| Compound | Symmetry | System | Functional | Remark | Result |
|---|---|---|---|---|---|
| tetragonal SrIr₂Si₂ | I4/mmm | neutral Ir-on-Si antisite, simulation box of 45 atoms | r2SCAN+SOC | - | density of states within about 0.4 eV of the Fermi energy 0.344 states/eV per atom |
| Hf2Pt3Pd3 | P63/mmc | neutral Pt-on-Pd antisite, 32-atom cell | DFT (r2SCAN) | - | density of states within about 0.4 eV of the Fermi energy 0.163 states/eV per atom |
| orthorhombic Sr₂Co₃O₅ | Immm | - | OFR2 | - | density of states within about 0.4 eV of the Fermi energy 0.655 states/eV per atom; spin polarization near the Fermi level -61.41 %; maximum site-projected spin moment 2.219 Bohr magnetons |
| rhombohedral Y₈SbTe₄Se₃ | R3̄m | P incorporated on the Te sublattice (site 1 of 2), substitution level 1/8 | hybrid DFT (HSE06) | - | density of states within about 0.4 eV of the Fermi energy 0.361 states/eV per atom |
| CsCl-type nickel monoaluminide | - | - | DFT (r2SCAN) | - | density of states within about 0.4 eV of the Fermi energy 0.427 states/eV per atom |
| CrFe4Rh | F-43m | neutral Cr-on-Fe antisite, 24-atom cell | DFT (PBEsol) | doubtful | density of states within about 0.4 eV of the Fermi energy 0.980 states/eV per atom; spin polarization near the Fermi level 10.20 %; cell spin magnetic moment 19.31 Bohr magnetons; maximum site-projected spin moment 2.124 Bohr magnetons |
| hexagonal LuCo₃B₂ | P6/mmm | - | r2SCAN+SOC | - | density of states within about 0.4 eV of the Fermi energy 0.562 states/eV per atom |
| tetragonal manganese aluminum (MnAl) | P4/mmm | Pb incorporated on the Al sublattice, substitution level 1/16 | hybrid DFT (HSE06) | - | density of states within about 0.4 eV of the Fermi energy 0.435 states/eV per atom; spin polarization near the Fermi level -48.24 %; cell spin magnetic moment 53.46 Bohr magnetons; maximum site-projected spin moment 3.561 Bohr magnetons |
| orthorhombic Hf₆Zr₂CN₇ | Pmmm | - | TM | - | density of states within about 0.4 eV of the Fermi energy 0.278 states/eV per atom |
| monoclinic Pd₅Zn₆ | C2/m | Pt incorporated on the Pd sublattice (site 3 of 3), substitution level 1/15 | DFT (LDA) | - | density of states within about 0.4 eV of the Fermi energy 0.296 states/eV per atom |
| orthorhombic plumbic oxide (PbO₂) | Pnma | S incorporated on the O sublattice (4-fold site), x_S = 6.25% | DFT (LDA) | doubtful: the average over energy may be far from the value at the Fermi level itself, and can even change the other way | density of states within about 0.4 eV of the Fermi energy 0.289 states/eV per atom |
| Y2IrPt3Al4 | P-4m2 | Sn substituting for Al (site 1 of 3), 1 in 16 | BEEF-vdW | - | density of states within about 0.4 eV of the Fermi energy 0.538 states/eV per atom |